First-principles data

Q: What does LDA on r2SCAN+rVV10 geometries give for La substituting for Hf paired with an O vacancy at the 180° domain wall on (100) in polar orthorhombic (Pca2₁) HfO2 (defect complex of charge +1 at (0.5, 0, 0.5) and (0.25, -0.25, 0.25) in the paraelectric parent cell, 3-coordinated O site, one per 51 Å² of wall, tetragonal pattern unreversed, polar layers unshifted, oxygen staying within its cation tetrahedron as the wall advances) (remark: not checked against measurements; the defect changes its form as the wall passes; a layer can be half reversed, so the wall's places are only nominal; the wall slides freely from some places; the fixed cell favours places midway through a step; depends on the cell's width; uncorrected for its images' field, which can attract the wall)?
A: The barrier for the wall to step through the defect (easier direction) is 0.178 eV, the barrier for the wall to step through the defect (harder direction) is 0.485 eV, the highest overall climb for the wall to pass the defect (easier direction) is 0.698 eV and the highest overall climb for the wall to pass the defect (harder direction) is 1.526 eV.

Q: What does LDA on r2SCAN+rVV10 geometries give for C substituting for N at the 180° domain wall on (21-30) in wurtzite AlN (IDB*-type domain wall, kink period 2½ cells, stepping by propagation of existing kinks, biaxially strained +2% normal to the polar direction, charge -1, one defect for every 82 Å² of wall) (remark: not checked against measurements; uncorrected for its images' field, which can attract the wall)?
A: The barrier for the wall to step through the defect (easier direction) is 0.620 eV, the barrier for the wall to step through the defect (harder direction) is 0.620 eV, the highest overall climb for the wall to pass the defect (easier direction) is 0.804 eV and the highest overall climb for the wall to pass the defect (harder direction) is 0.817 eV.